an N dangling bond (backed by three Ga) near the interface of HfO2 on GaN(0001), 1.2 Å into the GaN from interface 2, the N face, (000-1), of GaN against HfO2, total charge +1, reaction: among the atoms of N-H + H on an anion, a step that breaks N-H and O-H and forms N-H and O-H
functional: r2SCAN
remark: one path at one site in one model; not checked against measurements
energy of the final state relative to the initial state: 0.00 eV

gas-phase ion-pair formation e⁻ + VCl3(OSiMe3) → VCl2(OSiMe3)⁺ + Cl⁻ + e⁻
functional: B2GP-PLYP-D3(BJ)//ωB97X-D3(BJ)
remark: not checked against measurements
thermodynamic threshold energy at 0 K: 7.75 eV

amorphous ternary oxide containing indium and zinc in a mole ratio of 1 to 3, Zn atom (bonded to 4 O; 3.73 Å from the defect) at an O vacancy (charge +2; the missing O was bonded to 1 In and 3 Zn; nearest metals Zn at 2.1 Å, Zn at 2.1 Å, In at 2.5 Å, Zn at 2.8 Å and In at 3.3 Å)
functional: r2SCAN
remark: such values missed their lab check; a learned potential made the glass; the sign means little, as η is near 1
⁶⁷Zn C_Q: -24.4 MHz
quadrupolar asymmetry: 0.91

Nb4N3 (space group I4/mmm), substitutional palladium impurity at the niobium site (Pd_Nb), most stable of the symmetry-inequivalent sites, chemical-potential limits from the pure elements or the onset of spontaneous vacancies, other compounds neglected
functional: PBEsol on r²SCAN geometries
remark: not checked against measurements
Pd impurity formation energy in the Nb-rich limit, referenced to bulk Pd: 2.84 eV
Pd impurity formation energy in the N-rich limit, referenced to bulk Pd: 0.80 eV